## CoVO₄ in Cmcm, No. 63
hybrid DFT (HSE06) results
calculated band gap: 3.1 eV

## Rb₃Mg₂NpS₆ in C2/m, No. 12
r²SCAN+rVV10 results
nearest neighbours (Np–S): 2.63 Å
nearest neighbours (Mg–S): 2.65 Å
nearest neighbours (Rb–S): 3.26 Å

## Y₄ScZn₅ in P4/mmm, No. 123
DFT (r2SCAN) results
volume: 22 Å³ per atom

## USCl3 in Imma
r²SCAN+rVV10 results
field gradient Vzz (S): -2.95 ×10²¹ V/m²
field gradient's asymmetry (S): 0.34
quadrupole coupling size (S): 4.94 MHz
highest NQR line (S): 2.52 MHz

## GaSi₂HS in R3m, No. 160
r²SCAN+rVV10 results
calculated least direct gap: 1.37 eV

## Cu₄MnS₄ in I-42m, No. 121
DFT (r2SCAN) results
states at the Fermi level: 0.37 per eV per atom

## NaAgS₂O₃·H₂O in Pc, No. 7
r²SCAN shifted to the HSE06 gap results
refractive index at 589 nm (at 26° from c): 1.81
refractive index at 589 nm (along b): 1.84
refractive index at 589 nm (at 19° from a): 1.86
observed: NaAgS2O3(H2O) (phase not stated): refractive index = 1.69 (at 589 nm, least principal value)

## Y2RuPdGa4 in Amm2
DFT (r2SCAN) results
volume: 18 Å³ per atom

## triniobium germanide in P4₂/n, No. 86
DFT (r2SCAN) results
states at the Fermi level: 0.60 per eV per atom

## BaAu₄In₂Ga in R-3m, No. 166
DFT (r2SCAN) results
mean Bader charge (Ba): 1.33 e
mean Bader charge (Au): -0.78 e
mean Bader charge (In): 0.58 e
mean Bader charge (Ga): 0.64 e

## Ca₃Pt₄Si₂ in C2/m, No. 12
DFT (r2SCAN) results
plasma frequency: 3.88 eV
rms Fermi velocity: 4.83 ×10⁵ m/s
resistivity times mean free path: 18.0 ×10⁻¹⁶ Ω m²
lowest plasma frequency: 2.04 eV
highest plasma frequency: 5.00 eV
resistivity times mean free path along best axis: 11.2 ×10⁻¹⁶ Ω m²

## Bi₆Ti₃WO₁₈ in P1, No. 1
DFT (r2SCAN) results
shear modulus: 51.4 GPa
Young's modulus: 125 GPa
Poisson ratio: 0.21
density: 8.44 g/cm³
hydrostatic bulk modulus: 71.6 GPa
universal anisotropy index: 0.60